Calculated properties

| formula | case | functional | remark | result |
|---|---|---|---|---|
| Ni2Si thermal ALD (Ni(PF3)4 → Si2H6) on Ni-terminated delta-Ni2Si(100) (b < a < c) | doses: 10 Pa for 2 s then 100 Pa for 10 s, with 5 s purges | a mean-field microkinetic model on optB88-vdW//rev-vdW-DF2 (worse than guessing on published processes) | this model missed its lab check; growth from the precursor alone may be false; saturation is unsure, as dense layers rebuild the surface; unlimited, CVD-like growth from an endless supply of gas, off the film's composition | net areal density of Ni atoms added per cycle at 100 °C 0.80 atoms/nm²; net areal density of Si atoms added per cycle at 100 °C 1.6 atoms/nm²; net areal density of Ni atoms added per cycle at 200 °C 0.41 atoms/nm²; net areal density of Si atoms added per cycle at 200 °C 0.83 atoms/nm²; net areal density of Ni atoms added per cycle at 300 °C 0.41 atoms/nm²; net areal density of Si atoms added per cycle at 300 °C 0.81 atoms/nm² |
| thermal ALD cycle Ni(CH2CHCH2)2 → purge → Si2Cl6 → purge → H2 → purge for NiSi on the Ni/Si-terminated (111) surface of NiSi | doses: 10 Pa for 2 s then 100 Pa for 10 s then 100 Pa for 10 s, with 5 s purges | a mean-field microkinetic model on r2SCAN+rVV10//rev-vdW-DF2 (worse than guessing on published processes) | this model missed its lab check; growth from the precursor alone may be false; the model has no sink for the precursor's carbon, so any that stays limits growth; no growth of NiSi, with solid SiC favoured; that may be false, as this functional puts deposition too far uphill | net areal density of Ni atoms added per cycle at 100 °C 0.00 atoms/nm²; net areal density of Si atoms added per cycle at 100 °C 0.00 atoms/nm² |